Calculated properties

Compound, Case, Method, Remark, Shortest Cu-Se distance (Cu with 6 neighbors) [Å], Longest Cu-Se distance (Cu with 6 neighbors) [Å], Shortest In-Se distance (In with 6 neighbors) [Å], Longest In-Se distance (In with 6 neighbors) [Å]
"CuInP2Se6 monolayer, CuInP2S6 structure type", "at +1% biaxial strain, uniform polarization reversal at fixed lattice, at the transition state", r²SCAN+rVV10, not checked against measurements, 2.49, 3.06, 2.76, 2.83